{"compound": "BaSrNH", "space_group": "R3m", "method": "QSGW with the vertex", "bandgap Eg (QSGW + vertex) [eV]": 3.36, "minimum direct band gap from QSGW with vertex corrections [eV]": 3.40}
{"compound": "Al5AsO9", "space_group": "Cmc21", "method": "QSGW with the vertex", "bandgap Eg (QSGW + vertex) [eV]": 8.39, "minimum direct band gap from QSGW with vertex corrections [eV]": 8.50}
{"compound": "NaBeN", "space_group": "P-6m2", "method": "QSGW with the vertex", "bandgap Eg (QSGW + vertex) [eV]": 3.43, "minimum direct band gap from QSGW with vertex corrections [eV]": 3.44}